Compound; Space group; Method; Remark; Result
Ru2TeO6; #136; r²SCAN; -; cell volume per atom 11.2 Å³ per atom
NaCu3Te2; #160; r2SCAN+rVV10; -; magnetization M 0.00 μB/atom
(10-14)-oriented NdFeO3 surface; #167; r2SCAN+U; 4f levels left out; IP 5.91 eV
Ni2ZrRuCl12; P312; r2SCAN+U+rVV10; -; E_form -1.25 eV per atom